Computed values

| Formula | Space group | Case | Functional | Remark | Result |
|---|---|---|---|---|---|
| hexagonal Hf₆RuAl₂ intermetallic | P-62m | - | AM05 | - | near-Fermi-level density of states (DOS, window half-width ≈ 0.4 eV) 0.963 states/eV per atom |
| tetragonal YMn₈Fe₄ intermetallic | I4/mmm | - | DFT-r2SCAN | doubtful: the cell may not be fully relaxed | lattice parameter a 8.813 Å; lattice constant c 4.760 Å |
| tetragonal Fe₄CoPdNi₂ intermetallic | I4mm | (100) face, 7.2-Å-thick slab | DFT-PBEsol | - | magnetic moment 1.80 Bohr magnetons per atom |
| Ag3Cu | P4/nmm | (001) surface, 15.3 Å film | vdW-DF-C09 | - | near-Fermi-level density of states (DOS, window half-width ≈ 0.2 eV) 0.278 states/eV per atom |
| AgTl2I3 | R-3 | Br substituting for I (1-fold site), 1 in 18 | DFT-r2SCAN | - | energy of substitution -0.28 eV |
| rhombohedral beryllium mercury sulfide (BeHgS₂) | R3m | - | DFT-PBEsol | - | hole effective mass (harmonic mean over directions) 0.338 m_0; shear modulus (VRH average) 28.41 GPa; Hill-averaged Young's modulus 75.08 GPa; elastic modulus C11 94.71 GPa; elastic modulus C12 43.29 GPa |
| Cu3Si | - | (0001) film, about 8 Å thick, with Pd for the outermost Cu | DFT-HSE06 | doubtful | near-Fermi-level density of states (DOS, window half-width ≈ 0.2 eV) 0.342 states/eV per atom |
| monoclinic magnesium niobium oxide (Mg₂Nb₂O₇) | C2/m | (010) face, 8.7-Å-thick slab | DFT-HSE06 | - | valence band maximum below the vacuum level 8.15 eV |
| cubic TiAuAl intermetallic | F-43m | - | DFT-HSE06 | - | calculated maximum gap around the Fermi energy 1.079 eV; calculated energy of the lowest unoccupied state relative to the highest occupied state 1.079 eV |
| tetragonal cadmium indium selenide | I4₁/amd | tin atom occupying an indium lattice site (SnIn), substituted fraction x = 1/8 | PET-OMat-S (machine-learned potential) | - | energy of substitution 0.63 eV |
| tetragonal CeTeCl | P4/nmm | - | DFT-HSE06 | - | magnetic moment 0.33 Bohr magnetons per atom |
| rhombohedral barium silver silicide (Ba₂AgSi) | R3m | - | MACE-MPA-0 (machine-learned potential) | - | elastic modulus C44 4.84 GPa; VRH Poisson's ratio 0.284 |